Calculated properties

At the PET-OMat-S (machine-learned potential) level, cubic Lu₆In₂N (Fm3̄m) (in the Sc₆In₂N lattice) shows a bulk modulus B of 118 GPa.
At the MACE-MPA-0 (machine-learned potential) level, tetragonal Ca₂Cr₂O₅ (P4/mmm) (remark: not the ground state) shows a bulk modulus B of 130 GPa.
At the PET-OMat-S (machine-learned potential) level, orthorhombic ordered Sc₀.₆₂₅Ga₀.₃₇₅N (Cmm2) shows a bulk modulus B of 194 GPa.
At the PET-MAD-S 1.6 (machine-learned potential) level, monoclinic Ca₂InAgTe₄ (P2/m) shows a bulk modulus B of 42 GPa.
According to SevenNet-l3i5 (machine-learned potential), HfZrCSi (R3m) has a bulk modulus B of 159 GPa.
According to PBEsol, cubic ScTaMoIr (F4̄3m) has a bulk modulus B of 215 GPa.
At the r2SCAN level, monoclinic B₂Al₂P₃Sb (Cm) shows a bulk modulus B of 104 GPa.
At the r2SCAN level, cubic Ba₆SnO₈ (Fm3̄m) shows a bulk modulus B of 79 GPa.